Simulation summary

At the DD-r2SCANH with spin-orbit coupling level, TlBiO2 (C2/c) shows a difference between the lowest direct and fundamental band gaps (E$_{dir}$ − E$_{g}$) in DD-r2SCANH of 1.01 eV.